DFT results

gaseous Nb(NH2)2, name: diamidoniobium; ωB97M-V without VV10//ωB97X-D3(BJ); permanent dipole moment 0.35 D
amorphous Ga-Zn oxide (Ga:Zn = 1:5), Ga atom (bonded to 4 O; 3.85 Å from the defect) at an O vacancy (charge +2; the missing O was bonded to 1 Ga and 2 Zn; nearest metals Zn at 2.3 Å, Zn at 2.6 Å, Zn at 2.7 Å, Zn at 2.7 Å and Ga at 3.1 Å); r2SCAN (remark: such values missed their lab check; a learned potential made the glass; includes a lasting rearrangement of the glass); ⁷¹Ga NMR quadrupolar coupling parameter C_Q 11.0 MHz; EFG asymmetry parameter η 0.74
clean ruthenium (0001) surface, tetrakis(dimethylamido)hafnium adsorbed on a full inhibitor layer of hexamethyldisilazane (bound by SiMe3(NHSiMe3) → Si2C6H18N* + ½ H2; 1.9 per nm²), 1.57 nm² periodic slab, gas held at 10 Pa; transition-state theory on rev-vdW-DF2//r²SCAN+rVV10 (remark: not checked against measurements; with estimated vibrations); log10 of the fractional coverage of physisorbed or chemisorbed intact molecules in equilibrium with the gas at 250 °C, not counting reactions -11.0
interstitial Au in amorphous WN, starting positions at the largest voids, after relaxation, mean over sites; r2SCAN (remark: a learned potential made the glass); net Bader charge on Au at the saddle point of the lowest-barrier jump -0.43 e; QTAIM atomic volume of Au at the saddle point of the hop with the smallest migration barrier 20.4 Å^3; magnetic moment on Au at the transition state for the lowest-energy-barrier hop 0.0 Bohr magnetons; dNN(Au) at the saddle point of the lowest-barrier hop 2.32 Å